Computed values

Task: estimate the r2SCAN result for Zr2TiPd2Ni2As4 in Pm (-3% biaxial strain in the (001) plane).
Answer: strain energy per atom 24.22 meV per atom and average in-plane normal stress (+ tensile, − compressive) -8.006 GPa

Q: What does PET-MAD-S 1.6 (machine-learned potential) give for a sheet of Ge2SeTe (+3% uniaxial strain along a shortest lattice vector) (remark: doubtful: it relaxed to a cell whose proportions differ from the given one's by over 8%)?
A: The strain energy per atom is 4.095 meV per atom and the uniaxial stress as force per unit width (positive for tension) is 0.847 N/m.

Task: estimate the SevenNet-l3i5 (machine-learned potential) result for Si3C2Ge in Cm (+0.75% biaxial strain in the (001) plane).
Answer: strain energy per atom 0.739 meV per atom and average in-plane normal stress (+ tensile, − compressive) 1.117 GPa

Task: estimate the rev-vdW-DF2 result for ScBi3Sb2Te9 in P3m1 (+1% uniaxial strain along [11-20], other dimensions held).
Answer: strain energy per atom 0.673 meV per atom and uniaxial tensile stress (negative in compression) 0.662 GPa

Task: estimate the PBEsol result for η-AuSn4 in Ccce (+3.6% uniaxial strain along [100], other dimensions held) (remark: doubtful).
Answer: strain energy per atom 8.786 meV per atom

Task: estimate the rev-vdW-DF2 result for In4Ga2Te3Se3 in P3m1 (+2.4% biaxial strain in the (0001) plane, other dimensions held).
Answer: strain energy per atom 7.718 meV per atom and average in-plane normal stress (+ tensile, − compressive) 1.716 GPa

Task: estimate the PET-OMat-S (machine-learned potential) result for AuPd2CuSn2 in P3m1 (-0.5% uniaxial strain along [1-100]).
Answer: strain energy per atom -0.376 meV per atom and uniaxial tensile stress (negative in compression) -0.159 GPa

Task: estimate the PET-OMat-S (machine-learned potential) result for inverse Heusler Ti2FeGa (-1.2% uniaxial strain along [111]).
Answer: strain energy per atom 1.224 meV per atom and uniaxial tensile stress (negative in compression) -2.278 GPa

Task: estimate the PET-OMAD-S (machine-learned potential) result for Co4Ga3Sn in P4/mmm (+1.5% uniaxial strain along [100]).
Answer: strain energy per atom 1.089 meV per atom and uniaxial tensile stress (negative in compression) 1.716 GPa

Task: estimate the r2SCAN result for La2CoNiCu2Si4 in P4mm (+1.5% biaxial strain in the (110) plane).
Answer: strain energy per atom 4.317 meV per atom and average in-plane normal stress (+ tensile, − compressive) 2.802 GPa

Q: What does r2SCAN give for Si in Ia-3 (+3% uniaxial strain along [110], other dimensions held)?
A: The strain energy per atom is 9.432 meV per atom and the uniaxial tensile stress (negative in compression) is 5.375 GPa.

Task: estimate the r2SCAN result for Ir12Co2Ni in I4/m (+1.6% biaxial strain in the (001) plane, other dimensions held) (remark: doubtful).
Answer: strain energy per atom 15.79 meV per atom and average in-plane normal stress (+ tensile, − compressive) 11.21 GPa